[PBEsol] monoclinic Cs₂NH₅ [Cm], (010) slab, slab thickness = 8.8 Å: calculated smallest direct gap = 2.564 eV